Simulation summary

At the r²SCAN level, P_Si + H near the 4H-SiC/SiO2 interface (polar faces) (interface 1 (SiO2 on the silicon face, (0001), of 4H-SiC), 3.2 Å into the 4H-SiC) (remark: one site in one model; shallow levels aren't counted; the passivant doesn't stay bonded at the defect) shows a stable charge with the Fermi level at the VBM of 4H-SiC of 2 e and a stable charge with the Fermi level at the CBM of 4H-SiC of 0.00 e.